Task: estimate the r2SCAN result for a Zn atom (bonded to 4 O at 1.95 to 2.02 Å) in a-InGaZnO4 at a low density of 5.53 g/cm³ (non-defective cell, melt-quench realization 7) (remark: such values missed their lab check; a learned potential made the glass).
Answer: ⁶⁷Zn quadrupolar coupling constant C_Q 27.2 MHz and EFG tensor asymmetry 0.53

Task: estimate the PBEsol on r2SCAN+rVV10 geometries result for a short-circuited LaNiO3(001)/Hf0.5Zr0.5O2(001)/LaNiO3(001) capacitor with a polar Pca2_1 film and LaO-terminated electrodes (8 cation planes thick, ordered alloy, cubic perovskite LaNiO3 strained to fit the film, abrupt single-domain model, polarization counted from cubic fluorite) (remark: not checked against measurements; the electrode is strained by up to 6.2%; an electrode reconstructed).
Answer: out-of-plane E-field in the film (negative if depolarizing) -1.7 MV/cm

Task: estimate the PBE0-D3(BJ)//ωB97X-D3(BJ) result for gaseous Nb(OMe)3 (name: trimethoxoniobium).
Answer: singlet–triplet electronic energy gap (ET − ES) 0.11 eV

Q: What does r2SCAN give for the Σ3 (110)/(114)[1-10] asymmetric tilt grain boundary in CsCl-type RhAl?
A: The site-to-nucleus distance of the largest interstitial site is 2.08 Å.